[r2SCAN meta-GGA] Al7BN8 (space group Cm), Pt on Al's site, an ordered alloy, on the 4b site with 4 N neighbours at a mean 1.90 Å (remark: this charge state isn't settled): d_min(Pt–N), q = +3 = 1.97 angstrom, distance of the Pt atom from the lattice site, charge +3 = 0.48 angstrom